{"formula": "hexagonal ZnS", "sg": "P63mc, No. 186", "case": "2.5 GPa", "observed": "ZnS (phase not stated) at ambient pressure: electron mass 0.28 m_e (at Γ)", "xc": "PBEsol", "me* [m0]": 0.17}
{"formula": "ZnGa2O4 spinel", "xc": "r2SCAN", "me* [m0]": 0.26}
{"formula": "β-tridymite SiO2", "case": "+1.2% [1-100]/[0001] shear strain", "observed": "SiO2 (amorphous): electron mass 0.5 m_e (film, tunnelling effective mass, thermally grown thin oxide, Fowler-Nordheim tunnelling)", "xc": "HSE06", "me* [m0]": 0.60}
{"formula": "monoclinic C6H4BrNO", "sg": "P21/c, No. 14", "case": "6 GPa", "xc": "r2SCAN+D3(BJ)", "me* [m0]": 2.31}